[DFT (PBEsol)] AuBiOS (No. 67): D(E) averaged from about 0.2 eV below to about 0.2 eV above E_F = 0.045 states/eV per atom, G_Hill = 28.40 GPa, Young's modulus E in the Hill approximation = 77.14 GPa, Poisson's ratio ν_H in the Hill approximation = 0.358, longitudinal acoustic velocity (polycrystalline average) = 3.499 km/s, isotropic aggregate V_S = 1.645 km/s
[OFR2] delafossite PdCoO2, biaxial ε_∥ = +0.8%, (10-10) plane: D(E) averaged from about 0.2 eV below to about 0.2 eV above E_F = 0.158 states/eV per atom, mean carrier speed at the Fermi energy = 5.392 10⁵ m/s
[DFT (PBEsol)] MgYPdRh intermetallic (No. 216), cell parameters taken from MgYPdAg: D(E) averaged from about 0.2 eV below to about 0.2 eV above E_F = 0.492 states/eV per atom, mean carrier speed at the Fermi energy = 4.663 10⁵ m/s, direction-averaged ω_p = 4.407 eV, (ρλ)_avg over directions = 13.19 10⁻¹⁶ Ω m²
[DFT-LDA] Zn2ScPd2 intermetallic (No. 12), cell parameters taken from Mg2ScPd2: D(E) averaged from about 0.2 eV below to about 0.2 eV above E_F = 0.524 states/eV per atom
[HSE06 hybrid DFT] V5Ru (Cmmm), +0.75% biaxial strain in the (100) plane: D(E) averaged from about 0.2 eV below to about 0.2 eV above E_F = 0.694 states/eV per atom, E_strain = 1.154 meV/atom, average in-plane stress (tensile positive) = 1.696 GPa
[r2SCAN meta-GGA] Mg3Ca (Pm-3m): D(E) averaged from about 0.2 eV below to about 0.2 eV above E_F = 0.578 states/eV per atom
[r2SCAN meta-GGA] ZrAuCuIn intermetallic (No. 216), cell parameters taken from ZrIrCuIn: D(E) averaged from about 0.2 eV below to about 0.2 eV above E_F = 0.326 states/eV per atom, mean carrier speed at the Fermi energy = 7.027 10⁵ m/s, direction-averaged ω_p = 5.240 eV, (ρλ)_avg over directions = 13.69 10⁻¹⁶ Ω m²
[BEEF-vdW] MgSiSb2 (No. 8): D(E) averaged from about 0.2 eV below to about 0.2 eV above E_F = 0.113 states/eV per atom
[LDA+U] Er2BiN2 (erbium bismuth nitride) (No. 139), cell parameters taken from Er2BiO2: D(E) averaged from about 0.2 eV below to about 0.2 eV above E_F = 0.799 states/eV per atom, near-E_F spin polarization = 5.59 %, max. atomic spin moment m_s = 2.898 μB
[HSE06 hybrid DFT] Ti2Se (titanium selenide) (No. 194), biaxial ε_∥ = -1.2%, (0001) plane: D(E) averaged from about 0.2 eV below to about 0.2 eV above E_F = 0.407 states/eV per atom, E_strain = 3.211 meV/atom, average in-plane stress (tensile positive) = -2.668 GPa
[HSE06 hybrid DFT] Ta3VRh4 intermetallic (No. 139): D(E) averaged from about 0.2 eV below to about 0.2 eV above E_F = 0.620 states/eV per atom
[MS-B86bl] Ca2Rh3Zn intermetallic (No. 166): D(E) averaged from about 0.2 eV below to about 0.2 eV above E_F = 0.878 states/eV per atom